Calculations on a magnesium-for-zirconium substitution (Mg<sub>Zr</sub>) in baddeleyite (zirconium oxide) (net spin 2 μB at charge +2 and 1 μB at charge +1) with HSE06 (remark: the same atoms are lower as another defect; the host itself traps this carrier about as well) yield a transition level above valence band (+2/+1) of 0.27 eV and a transition level below conduction band (+2/+1) of 5.02 eV.